Simulation summary

clean CoSi₂(111) surface with Si–Co–Si trilayer termination, Co atom (bonded to 3 C and N, and to Si of the surface) of intact adsorbed Co(CO)3(NO), surface concentration Γ = 0.91 nm⁻² by r2SCAN ΔSCF on r2SCAN+rVV10 geometries (remark: not checked against measurements; at best metastable, as a reacted form is lower; less sure for a transition metal in a compound) → Co 2p3/2 core-level shift relative to Co bonded to N and 3 C in gas-phase Co(CO)₃(NO), with the work function of the adsorbate-free surface added -2.63 eV, initial-state part of the Co 2p3/2 shift (relative to Co bonded to N and 3 C in gaseous Co(CO)3(NO), after adding the adsorbate-free surface's work function) 0.03 eV, final-state (screening) part of the Co 2p3/2 shift (relative to Co bonded to N and 3 C in gaseous Co(CO)3(NO), after adding the adsorbate-free surface's work function) -2.66 eV